Simulation summary

We ran HISS on a three-N-backbonded Si dangling bond plus CH3 near the interface between Si3N4 and the polar faces of GaN (1.0 Å into the amorphous Si3N4 from interface 2, the N face, (000-1), of GaN against Si3N4) (remark: one site in one model; the site was built around H, so may be tight; a lower structure may be missing; not checked against measurements) and found that its Eb (positive if bound) relative to an isolated CH3 radical at fixed charge 0 is 2.77 eV, its binding energy (positive if bound) relative to a free CH3 radical, Fermi level at the VBM of GaN is -0.59 eV, its CH3 binding energy vs. the free radical, positive when bound, EF at GaN mid-gap is 1.44 eV and its CH3 removal energy to a free CH3 radical with EF at the GaN conduction-band minimum is 2.50 eV. When the gas-phase reaction Hf(NH2)3I + NH3 → Hf(NH2)4 + HI is calculated with collision-limit rate theory on CCSD(T)//ωB97X-D3(BJ) (remark: the same calculation in ωB97M-V missed its lab check on rates; no saddle was found, and the real rate may be far lower), the log10 k∞ at 100 °C (upper limit, k∞ in cm³ molecule⁻¹ s⁻¹) is -23.1, the log10 k∞ at 200 °C (upper limit, k∞ in cm³ molecule⁻¹ s⁻¹) is -20.1, the log10 k∞ at 300 °C (upper limit, k∞ in cm³ molecule⁻¹ s⁻¹) is -18.0 and the log10 k∞ at 400 °C (upper limit, k∞ in cm³ molecule⁻¹ s⁻¹) is -16.6. We ran CCSD(T)//ωB97X-D3(BJ) on the gas-phase dissociative ionization e⁻ + Mo(NtBu)F → Mo(NtBu)⁺ + F + 2 e⁻ (remark: not checked against measurements; some of this molecule's thresholds have a large triples correction) and found that its thermodynamic energy threshold E_thr at 0 K is 12.20 eV. We ran r²SCAN on S trapped at a vacancy of Ni in Ni3Si (space group Pm-3m) (S next to 11 Ni and 1 Si, one Si atom moved from its own site to a site of Ni, including the vacancy's formation, S taken from H2S with release of H2, removed Ni referred to the pure element) (remark: not checked against measurements) and found that its heat of solution without zero-point correction is 2.43 eV and its ZPE-corrected solution energy is 2.33 eV. When an Al atom (bonded to 3 H and N, and to O of the surface) of intact adsorbed AlH3(NMe3) on hydroxylated alpha-phase Al2O3 (0001) with 15.3 × 10¹⁴ bridging OH groups per cm² (coverage 0.73 per nm²) is calculated with HSE06 ΔSCF on r2SCAN+rVV10 geometries (remark: not checked against measurements), the core-level Al 2p3/2 binding-energy shift (relative to Al bonded to 3 H and N in gaseous AlH3(NMe3)) is -1.08 eV. When an isolated Mn adatom on single-layer WS2 is calculated with transition-state theory on r2SCAN+rVV10 (remark: this method missed its lab check on barriers; functionals disagree on its spin), the Γ_hop per path in the easiest direction at 25 °C is 1.3e+10 s⁻¹, the Γ_hop per path in the easiest direction at 100 °C is 3.8e+10 s⁻¹ and the Γ_hop per path in the easiest direction at 250 °C is 1.4e+11 s⁻¹. We ran optB86b-vdW on a bilayer of ZrSSe (S-Zr-Se from the bottom) on PtSe2 in AbC BcA stacking (sites lettered from the bottom, anions in capitals, strained to a common lattice) (remark: not checked against measurements) and found that its calculated band-gap energy is 0.57 eV. We ran r²SCAN on a Zn atom (bonded to 4 O; 3.78 Å from the defect) (the lower in coupling of 2 such) at an O vacancy (charge +2; the missing O was bonded to 3 In; nearest metals In at 2.0 Å, In at 2.3 Å, Zn at 3.3 Å, In at 3.3 Å and In at 3.6 Å) in amorphous InZnO_x (In/Zn = 2/1) (remark: such values missed their lab check; a learned potential made the glass; the structure isn't a minimum in HSE06; includes a lasting rearrangement of the glass) and found that its nuclear quadrupole coupling constant C_Q of ⁶⁷Zn is -25.2 MHz and its quadrupole asymmetry parameter η is 0.73. When a surface Si atom (bonded to 4 Ni and Si, and to C of the adsorbate; 0.1 Å above the adsorbate-free surface's top heavy atom) beside intact adsorbed Cr(CO)6 on NiSi(010) (clean surface, Pnma indexing, b = shortest axis) (coverage 0.89 per nm²) is calculated with r2SCAN on r2SCAN+rVV10 geometries (remark: the thin slab distorts; the surface is metastable, as it has a lower form; at best metastable, as a reacted form is lower), the Bader charge on Si in the ground state is 0.99 e and the Bader charge on core-ionised Si, counting the hole's positive charge is 0.12 e. We ran G0W0@ωB97X-D3(BJ)//ωB97X-D3(BJ) on gaseous BCl(NMe2)2 (name: chlorobis(dimethylamino)borane) and found that its electron binding energy of occupied level 1, numbered downward from the highest with degenerate levels taken together is 8.5 eV, its electron binding energy of occupied level 2, numbered downward from the highest with degenerate levels taken together is 9.7 eV, its electron binding energy of occupied level 3, numbered downward from the highest with degenerate levels taken together is 11.1 eV, its electron binding energy of occupied level 4, numbered downward from the highest with degenerate levels taken together is 11.8 eV, its electron binding energy of occupied level 5, numbered downward from the highest with degenerate levels taken together is 12.8 eV and its electron binding energy of occupied level 6, numbered downward from the highest with degenerate levels taken together is 13.2 eV. We ran PBEsol on HSE06 geometries on a vacancy–H defect pair (V_B–H_i) in c-BN (charge 0, spin 1, about C3v symmetry, nucleus: H with 1 N at 1.02 Å, part of the defect, 2.02 Å from the atom with the most spin) and found that its isotropic ¹H HFCC a_iso is 0.14 MHz, its electron–nuclear dipolar coupling A_dip of ¹H (A∥ = A_iso + 2A_dip) is 0.64 MHz and its site spin magnetisation (Voronoi-cell integration) is 0.035 electrons. When gaseous IrF (name: iridium monofluoride) is calculated with G0W0@ωB97X-D3(BJ)//ωB97X-D3(BJ) (remark: not checked against measurements), the electron binding energy of occupied level 1, numbered downward from the highest with degenerate levels taken together is 8.8 eV, the electron binding energy of occupied level 2, numbered downward from the highest with degenerate levels taken together is 9.2 eV, the electron binding energy of occupied level 3, numbered downward from the highest with degenerate levels taken together is 9.5 eV, the electron binding energy of occupied level 4, numbered downward from the highest with degenerate levels taken together is 9.7 eV, the electron binding energy of occupied level 5, numbered downward from the highest with degenerate levels taken together is 10.2 eV and the electron binding energy of occupied level 6, numbered downward from the highest with degenerate levels taken together is 10.5 eV. When an As–S defect pair (As_Si–S_O) in α-quartz SiO2 (charge 0, spin 1/2, about C1 symmetry, nucleus: O with 2 Si at 1.61 Å, 6.27 Å from the atom with the most spin) is calculated with r2SCAN on HSE06 geometries (remark: in a test radical the isotropic part was over 25% off the all-electron value), the isotropic part of the ¹⁷O hyperfine tensor is -6.27 MHz and the anisotropic part b of the ¹⁷O hyperfine interaction (A∥ = a_iso + 2b) is -1.82 MHz. When the reaction Ir(hfac)(CO)2* → Ir(CO)2* + hfac* on Ir(111) precovered with 5.6 CO per nm² (1.61 nm² cell, hfac: hexafluoroacetylacetonate) is calculated with RPBE//rev-vdW-DF2 (remark: DFT didn't follow the whole path; the clean surface's value is doubtful), the TS energy shift, covered minus clean surface, gas-referenced is 2.30 eV. We ran transition-state theory on RPBE//r2SCAN+rVV10 on the reaction O-H* + O-Ti(OMe)3* → (O)2Ti(OMe)2* + MeOH (later ligand exchange; following O-H* + Ti(OMe)4 → O-Ti(OMe)3* + MeOH; the grafted Ti is bonded to one O and one OH of the surface) on hydroxylated (001) surface of anatase TiO2, bearing 4.7 terminal OH groups per square nanometre (1.28 nm² cell) (remark: r2SCAN+rVV10 missed its lab check on barriers; may be largely strain) and found that its log10 k (k in s⁻¹) at 100 °C is -0.9, its log10 k (k in s⁻¹) at 200 °C is 1.7, its log10 k (k in s⁻¹) at 300 °C is 3.5 and its log10 k (k in s⁻¹) at 400 °C is 4.7. We ran HSE06 on r2SCAN geometries on an In atom (with a share of the trapped electrons; neighbours O at 2.09, 2.14, 2.21 and 2.22 Å; nearest metal In at 3.16 Å; 4.34 Å from the defect) at interstitial H (charge -1; as a hydroxyl; nearest metals In at 2.5 Å, In at 2.7 Å, In at 2.8 Å, In at 2.9 Å and In at 2.9 Å) in glassy In2O3 (remark: such values missed their lab check, which had only other elements; a learned potential made the glass; it may ionize in a larger cell; metals trap two of the electrons, and in HSE06 such forms are almost never as stable as charge +1; includes a lasting rearrangement of the glass) and found that its ¹¹⁵In NMR quadrupolar coupling parameter C_Q is 235 MHz and its quadrupole asymmetry parameter η is 0.30.